Calculated properties

Cl_Cu substitutional defect at the (112) symmetric [1-10]-tilt grain boundary in θ-CuAl2, one solute per 0.83 nm² of boundary area
functional: DFT-r2SCAN
remark: not checked against measurements; the solute relaxes over 1 Å off that site
solute segregation energy to the energetically preferred site from a substitutional site in bulk CuAl2 (negative if bound): -1.48 eV